Computed values

r2SCAN predicts that BaZnCd6 (P4/mmm) (ε_biax = +2% in the (110) plane, all other strains zero) has an average nearest-neighbour interatomic distance of 2.948 Å, a shortest Zn–neighbor distance in the first coordination shell of 2.818 Å and a longest Zn bond length in the first coordination shell of 2.818 Å.